Computed values

- Mg3La4Ge in P4/mmm: MS-B86bl density of states within about 0.2 eV of the Fermi level 0.948 states/eV per atom
- PdGa in Pm-3m: MVS density of states within about 0.2 eV of the Fermi level 0.360 states/eV per atom, mean Fermi velocity 8.813 10⁵ m/s
- IrAu5 in Cmmm: PBEsol density of states within about 0.2 eV of the Fermi level 0.656 states/eV per atom
- MgLuPd4In2 in R-3m: PBEsol density of states within about 0.2 eV of the Fermi level 0.369 states/eV per atom
- Cr3NiSi4 in R3: rMS-RPBEl density of states within about 0.2 eV of the Fermi level 0.681 states/eV per atom
- Hf5ZrC2P2 in Amm2, +3% biaxial strain in the (100) plane: HSE06 density of states within about 0.2 eV of the Fermi level 0.324 states/eV per atom, energy relative to the unstrained cell 28.68 meV/atom, mean in-plane stress, positive in tension 9.149 GPa
- Fe5Ir in Amm2, +0.75% shear strain between [100] and [001]: SOGGA11 (remark: doubtful: the cell isn't fully relaxed) density of states within about 0.2 eV of the Fermi level 1.349 states/eV per atom, largest spin moment on one atom 0.814 μB, energy relative to the unstrained cell -2.374 meV/atom, shear stress 0.960 GPa
- AuInO2 in P63/mmc, on the lattice of AuBiO2: optPBE-vdW density of states within about 0.2 eV of the Fermi level 0.384 states/eV per atom
- NbCr3C2N2 in C2/m: PBEsol density of states within about 0.2 eV of the Fermi level 0.328 states/eV per atom
- MnFe5PtCo in Amm2, at 5 GPa: PBEsol density of states within about 0.2 eV of the Fermi level 0.846 states/eV per atom, spin polarisation near the Fermi level 10.35 %, largest spin moment on one atom 2.728 μB
- MgPdPtGe2 in I-4m2: HSE12 density of states within about 0.2 eV of the Fermi level 0.301 states/eV per atom
- ZrTaI6 in P-31m: r2SCAN+rVV10 (remark: doubtful: a missing or small moment may come from starting with too little spin, or none) density of states within about 0.2 eV of the Fermi level 0.801 states/eV per atom